Simulation summary

Ba₂CmTaO₆ (R-3, #148) / DFT (r2SCAN) / mean electron mass: 0.99 electron masses
Ca₂PdIn₃ (P6₃/mmc, #194) / DFT (r2SCAN) / interband ε2 (3 eV): 9.9 / interband ε2 (5 eV): 5.1
cotunnite SrF₂ / DFT (r2SCAN) / energy of formation: -4.21 eV per atom [experimental value: SrF2 (fluorite, Fm-3m): formation enthalpy = -1217 kJ/mol]
TiNbIn (P6₃/mmc, #194) / DFT (r2SCAN) / volume: 18.4 Å³ per atom